With r²SCAN, with a core hole, we obtain for NbV₃O₁₀ [P4̄m2, tetragonal] a mean EB(O 1s) with the core hole included of 528.29 eV and a ΔEB of O 1s (max − min over sites) of 0.88 eV.